Computed values

SiH3OH_ads on molybdenum (111)
functional: optB88-vdW//rev-vdW-DF2
remark: the same calculation in rev-vdW-DF2 missed its lab check on binding energies
Gibbs adsorption energy within the harmonic approximation at 200 °C and 10 Pa: -0.57 eV
Gibbs adsorption energy within the harmonic approximation at 300 °C and 10 Pa: -0.31 eV
Gibbs adsorption energy within the harmonic approximation at 400 °C and 10 Pa: -0.06 eV

CO2 on Si-terminated hexagonal MoSi2(10-11)
functional: optB88-vdW//rev-vdW-DF2
remark: the same calculation in rev-vdW-DF2 missed its lab check on binding energies
Gibbs adsorption energy within the harmonic approximation at 200 °C and 10 Pa: 0.62 eV
Gibbs adsorption energy within the harmonic approximation at 300 °C and 10 Pa: 0.88 eV
Gibbs adsorption energy within the harmonic approximation at 400 °C and 10 Pa: 1.13 eV

SiH2Cl2 on the Si-terminated (111) surface of CoSi2
functional: r²SCAN+rVV10//rev-vdW-DF2
remark: the same calculation in rev-vdW-DF2 missed its lab check on binding energies
Gibbs adsorption energy within the harmonic approximation at 200 °C and 10 Pa: 0.80 eV
Gibbs adsorption energy within the harmonic approximation at 300 °C and 10 Pa: 1.03 eV
Gibbs adsorption energy within the harmonic approximation at 400 °C and 10 Pa: 1.25 eV

CH3C(CH2)CH3_ads on tungsten (110)
functional: optB88-vdW//rev-vdW-DF2
remark: the same calculation in rev-vdW-DF2 missed its lab check on binding energies
Gibbs adsorption energy within the harmonic approximation at 200 °C and 10 Pa: -0.31 eV
Gibbs adsorption energy within the harmonic approximation at 300 °C and 10 Pa: -0.03 eV
Gibbs adsorption energy within the harmonic approximation at 400 °C and 10 Pa: 0.24 eV

Co(EtCp)2 adsorbed on Co(0001)
functional: rev-vdW-DF2
remark: this method missed its lab check on binding energies
Gibbs adsorption energy within the harmonic approximation at 200 °C and 10 Pa: -0.32 eV
Gibbs adsorption energy within the harmonic approximation at 300 °C and 10 Pa: -0.01 eV
Gibbs adsorption energy within the harmonic approximation at 400 °C and 10 Pa: 0.30 eV

HCl on the Si-terminated (111) surface of C54-phase TiSi2
functional: rev-vdW-DF2
remark: this method missed its lab check on binding energies
Gibbs adsorption energy within the harmonic approximation at 200 °C and 10 Pa: 0.73 eV
Gibbs adsorption energy within the harmonic approximation at 300 °C and 10 Pa: 0.92 eV
Gibbs adsorption energy within the harmonic approximation at 400 °C and 10 Pa: 1.10 eV

C2H2_ads on rhodium (111)
functional: r²SCAN+rVV10//rev-vdW-DF2
remark: the same calculation in rev-vdW-DF2 missed its lab check on binding energies; the slab's lower magnetic state isn't used
Gibbs adsorption energy within the harmonic approximation at 200 °C and 10 Pa: -1.91 eV
Gibbs adsorption energy within the harmonic approximation at 300 °C and 10 Pa: -1.66 eV
Gibbs adsorption energy within the harmonic approximation at 400 °C and 10 Pa: -1.40 eV

Al(N(CH3)2)F2 adsorbed on Al/Rh-terminated RhAl(110)
functional: optB88-vdW//rev-vdW-DF2
remark: the same calculation in rev-vdW-DF2 missed its lab check on binding energies
Gibbs adsorption energy within the harmonic approximation at 200 °C and 10 Pa: -1.09 eV
Gibbs adsorption energy within the harmonic approximation at 300 °C and 10 Pa: -0.80 eV
Gibbs adsorption energy within the harmonic approximation at 400 °C and 10 Pa: -0.51 eV

IrCp(CO)2 adsorbed on Al/Ir-terminated IrAl(110)
functional: optB88-vdW//rev-vdW-DF2
remark: the same calculation in rev-vdW-DF2 missed its lab check on binding energies
Gibbs adsorption energy within the harmonic approximation at 200 °C and 10 Pa: -1.29 eV
Gibbs adsorption energy within the harmonic approximation at 300 °C and 10 Pa: -0.99 eV
Gibbs adsorption energy within the harmonic approximation at 400 °C and 10 Pa: -0.69 eV

CH3C(CH2)CH3 adsorbate on Ru/Si-terminated RuSi(110) in the CsCl structure
functional: optB88-vdW//rev-vdW-DF2
remark: the same calculation in rev-vdW-DF2 missed its lab check on binding energies
Gibbs adsorption energy within the harmonic approximation at 200 °C and 10 Pa: 0.48 eV
Gibbs adsorption energy within the harmonic approximation at 300 °C and 10 Pa: 0.74 eV
Gibbs adsorption energy within the harmonic approximation at 400 °C and 10 Pa: 1.00 eV

SiF4 adsorbed on Si-terminated NiSi2(111)
functional: rev-vdW-DF2
remark: this method missed its lab check on binding energies
Gibbs adsorption energy within the harmonic approximation at 200 °C and 10 Pa: 0.87 eV
Gibbs adsorption energy within the harmonic approximation at 300 °C and 10 Pa: 1.08 eV
Gibbs adsorption energy within the harmonic approximation at 400 °C and 10 Pa: 1.29 eV

SiO_ads on ruthenium (0001)
functional: optB88-vdW//rev-vdW-DF2
remark: the same calculation in rev-vdW-DF2 missed its lab check on binding energies
Gibbs adsorption energy within the harmonic approximation at 200 °C and 10 Pa: -1.46 eV
Gibbs adsorption energy within the harmonic approximation at 300 °C and 10 Pa: -1.21 eV
Gibbs adsorption energy within the harmonic approximation at 400 °C and 10 Pa: -0.97 eV

adsorbed cyclo[CH(SiI3)CHCHCHCH] on the Si-terminated TaSi2(10-12) surface
functional: r²SCAN+rVV10//rev-vdW-DF2
remark: the same calculation in rev-vdW-DF2 missed its lab check on binding energies
Gibbs adsorption energy within the harmonic approximation at 200 °C and 10 Pa: -0.06 eV
Gibbs adsorption energy within the harmonic approximation at 300 °C and 10 Pa: 0.28 eV
Gibbs adsorption energy within the harmonic approximation at 400 °C and 10 Pa: 0.60 eV

Al(CH3)2F adsorbed on Al/Ni-terminated NiAl(110)
functional: optB88-vdW//rev-vdW-DF2
remark: the same calculation in rev-vdW-DF2 missed its lab check on binding energies
Gibbs adsorption energy within the harmonic approximation at 200 °C and 10 Pa: -0.02 eV
Gibbs adsorption energy within the harmonic approximation at 300 °C and 10 Pa: 0.25 eV
Gibbs adsorption energy within the harmonic approximation at 400 °C and 10 Pa: 0.51 eV

CuO_ads on copper (111)
functional: r²SCAN+rVV10//rev-vdW-DF2
remark: the same calculation in rev-vdW-DF2 missed its lab check on binding energies
Gibbs adsorption energy within the harmonic approximation at 200 °C and 10 Pa: -3.29 eV
Gibbs adsorption energy within the harmonic approximation at 300 °C and 10 Pa: -3.04 eV
Gibbs adsorption energy within the harmonic approximation at 400 °C and 10 Pa: -2.79 eV

SiH3CH3 adsorbed on the Ni/Si-terminated NiSi(111) surface
functional: r²SCAN+rVV10//rev-vdW-DF2
remark: the same calculation in rev-vdW-DF2 missed its lab check on binding energies
Gibbs adsorption energy within the harmonic approximation at 200 °C and 10 Pa: 0.62 eV
Gibbs adsorption energy within the harmonic approximation at 300 °C and 10 Pa: 0.83 eV
Gibbs adsorption energy within the harmonic approximation at 400 °C and 10 Pa: 1.04 eV

Al(CH3)2F on the Al-terminated (110) surface of Al3Ti
functional: r²SCAN+rVV10//rev-vdW-DF2
remark: the same calculation in rev-vdW-DF2 missed its lab check on binding energies; some starts fell apart, so it may be short-lived
Gibbs adsorption energy within the harmonic approximation at 200 °C and 10 Pa: -0.22 eV
Gibbs adsorption energy within the harmonic approximation at 300 °C and 10 Pa: 0.05 eV
Gibbs adsorption energy within the harmonic approximation at 400 °C and 10 Pa: 0.32 eV

Cu(P(CH3)3)Cp adsorbed on Al-terminated θ-CuAl2(001)
functional: optB88-vdW//rev-vdW-DF2
remark: the same calculation in rev-vdW-DF2 missed its lab check on binding energies
Gibbs adsorption energy within the harmonic approximation at 200 °C and 10 Pa: -0.54 eV
Gibbs adsorption energy within the harmonic approximation at 300 °C and 10 Pa: -0.26 eV
Gibbs adsorption energy within the harmonic approximation at 400 °C and 10 Pa: 0.02 eV

CH3CH2CH2CH3 on the Al-terminated (100) surface of RuAl
functional: r²SCAN+rVV10//rev-vdW-DF2
remark: the same calculation in rev-vdW-DF2 missed its lab check on binding energies
Gibbs adsorption energy within the harmonic approximation at 200 °C and 10 Pa: 0.73 eV
Gibbs adsorption energy within the harmonic approximation at 300 °C and 10 Pa: 0.95 eV
Gibbs adsorption energy within the harmonic approximation at 400 °C and 10 Pa: 1.17 eV

BHCl2_ads on iridium (111)
functional: r²SCAN+rVV10//rev-vdW-DF2
remark: the same calculation in rev-vdW-DF2 missed its lab check on binding energies; some starts fell apart, so it may be short-lived
Gibbs adsorption energy within the harmonic approximation at 200 °C and 10 Pa: -0.31 eV
Gibbs adsorption energy within the harmonic approximation at 300 °C and 10 Pa: -0.05 eV
Gibbs adsorption energy within the harmonic approximation at 400 °C and 10 Pa: 0.21 eV

NHNH adsorbed on the Hf/N-terminated HfN(100) surface
functional: RPBE//rev-vdW-DF2
remark: the same calculation in rev-vdW-DF2 missed its lab check on binding energies; the program warned about an electronic state
Gibbs adsorption energy within the harmonic approximation at 200 °C and 10 Pa: -1.16 eV
Gibbs adsorption energy within the harmonic approximation at 300 °C and 10 Pa: -0.91 eV
Gibbs adsorption energy within the harmonic approximation at 400 °C and 10 Pa: -0.66 eV

H2O* on the Mo/N-terminated β-Mo2N(001) surface
functional: RPBE//rev-vdW-DF2
remark: the same calculation in rev-vdW-DF2 missed its lab check on binding energies
Gibbs adsorption energy within the harmonic approximation at 200 °C and 10 Pa: 0.75 eV
Gibbs adsorption energy within the harmonic approximation at 300 °C and 10 Pa: 0.96 eV
Gibbs adsorption energy within the harmonic approximation at 400 °C and 10 Pa: 1.18 eV

SiO adsorbed on Ni-terminated δ-Ni2Si(100) (axes b < a < c)
functional: rev-vdW-DF2
remark: this method missed its lab check on binding energies
Gibbs adsorption energy within the harmonic approximation at 200 °C and 10 Pa: -1.24 eV
Gibbs adsorption energy within the harmonic approximation at 300 °C and 10 Pa: -0.99 eV
Gibbs adsorption energy within the harmonic approximation at 400 °C and 10 Pa: -0.75 eV

(CH3)3CNH2(ads) on Si-terminated WSi2(112), tetragonal phase
functional: r²SCAN+rVV10//rev-vdW-DF2
remark: the same calculation in rev-vdW-DF2 missed its lab check on binding energies
Gibbs adsorption energy within the harmonic approximation at 200 °C and 10 Pa: -0.23 eV
Gibbs adsorption energy within the harmonic approximation at 300 °C and 10 Pa: 0.04 eV
Gibbs adsorption energy within the harmonic approximation at 400 °C and 10 Pa: 0.30 eV